Calculated properties

With GAM, we obtain for CsScCdCl6 (space group P312) (remark: doubtful) a hole mass (harmonic mean over directions) of 6.858 m_e.